First-principles data

tungsten aluminum boride MAB phase(170) was studied in DFT-r2SCAN, where its E_surf equals 2.2 J m⁻².